{"compound": "SrAu10Al2", "space_group": "#2", "system": "platinum substituting for gold (next to 2 Al, 7 Au and 1 Sr), 1 in 20", "method": "DFT (PBEsol)", "substitutional energy [eV]": -0.19}
{"compound": "TeO3", "space_group": "R-3c", "system": "(10-10) surface, 5.7 Å film", "method": "SevenNet-l3i5 (machine-learned potential)", "surface formation energy [J m-2]": 0.89}
{"compound": "Rb4BeP2", "system": "thin (11-20)-oriented layer, about 9 Å thick (on the ordered crystal's own axes), with Mg for the outermost Be", "method": "hybrid DFT (HSE06)", "ionization energy [eV]": 2.95}
{"compound": "MgPd2As", "space_group": "#62", "system": "neutral magnesium on the arsenic site, 32-atom cell, from the pure elements", "method": "hybrid DFT (HSE06)", "remark": "doubtful: it includes the strain energy of another functional's geometry", "E_f [eV]": 0.49}